Calculated properties

We ran r2SCAN meta-GGA on NiGaGe [F4̄3m] (remark: metallic, and in good metals electrons carry most of the heat) and found that its Pugh's ratio B/G is 2.65, its longitudinal elastic wave velocity (vl) is 4.91 km/s, its shear-wave speed cs is 2.46 km/s, its Debye sound velocity vD is 2.76 km/s, its characteristic Debye temperature Θ is 335 K and its minimum phonon thermal conductivity is 0.91 W/(m·K).